DFT results

Crystal & Space group & Theory & Result \\
\hline
rhombohedral Mg$_4$Te$_7$O & R3, no. 146 & r²SCAN & average electron effective mass 0.62 m₀ \\
cubic ordered Mg$_{0.5}$Zn$_{0.5}$KF$_3$ & Fm-3m, no. 225 & PBEsol & static dielectric constant 8.2 \\